Calculated properties

Calculations on an O atom (bonded to 1 In and 2 Ga; 3.31 Å from the defect) at an O vacancy holding two H (charge +2; as one H on metal and a hydroxyl; the missing O was bonded to 3 Zn; nearest metals Zn at 1.8 Å, Zn at 2.2 Å, Zn at 2.5 Å, Zn at 3.2 Å and In at 3.7 Å) in amorphous InGaZnO4 (cooled at 270 K/ps) with LAK on r²SCAN geometries (remark: such values missed their lab check; a learned potential made the glass) yield a ¹⁷O C_Q of 4.05 MHz.
Calculations on a sulfur-for-carbon substitution in β-carborundum (charge +2, no free-carrier scattering, 1e20 defects/cm³) with PBEsol (partly with r²SCAN force constants) + T-matrix and Boltzmann transport (remark: the same calculation in r2SCAN missed its lab check on dopants that give free carriers; the defect's scattering is probably a little low; may not be converged in the phonon mesh) yield a κ_lat at 300 K with the defect modeled as a pure force-constant perturbation of 345 W/(m K).
With PBEsol, we obtain for a titanium-for-gallium substitution in monoclinic gallia (octahedral Ga site, charge +1) a minimum principal value of the onsite force-constant tensor Φ_ii of the titanium atom of 18.0 eV/Å², an intermediate principal on-site spring constant k_mid of titanium of 20.8 eV/Å² and a largest eigenvalue of the on-site force-constant matrix of Ti of 24.7 eV/Å².
With transition-state theory on PBEsol with r²SCAN+rVV10's prefactor, we obtain for a single Rh adatom on bare GaN(10-10) (remark: the same calculation in r2SCAN+rVV10 missed its lab check on barriers) a jump rate per path in the next-easiest direction after the easiest at 25 °C of 3.6e-08 s⁻¹, a jump rate per path in the next-easiest direction after the easiest at 100 °C of 0.00034 s⁻¹, a jump rate per path in the next-easiest direction after the easiest at 250 °C of 12 s⁻¹ and a jump rate per path in the next-easiest direction after the easiest at 400 °C of 3900 s⁻¹.
Calculations on the reaction CH2NH* → CHNH* + H* on Co/Si-terminated CoSi2(110) with RPBE//rev-vdW-DF2 yield an E_a from the adsorbed reactant of 0.75 eV and a transition-state energy relative to the gas-phase reactant of -0.57 eV.
With ωB97M-V//ωB97X-D3(BJ), we obtain for the gas-phase dissociative electron attachment e⁻ + InMe2(NEt2) → InMe2⁻ + NEt2 (remark: not checked against measurements) a reaction threshold energy from thermochemistry at 0 K of 1.43 eV.
Calculations on anatase TiO2 co-doped with 2 Sc and 2 Sb on Ti sites per 8 formula units (lowest arrangement found, stress-free, space group P2221) with PBEsol (remark: not checked against measurements) yield an ω_min of the optical phonons at Γ (24-atom cell, nonanalytic term excluded) of 60 cm^-1 and a max. optical phonon freq. at Γ (24-atom cell, no NAC) of 799 cm^-1.
Calculations on a defect pair of gallium at a substitutional site and carbon at an interstitial site in diamond cubic elemental silicon (charge 0, spin 1/2, about C2v symmetry, nucleus: Si with 4 Si at 2.36 to 2.37 Å, 4.95 Å from the atom with the most spin, mean of 4 alike) with r²SCAN on HSE06 geometries yield an integrated spin magnetization in the atom's Voronoi volume of 0.002 electrons.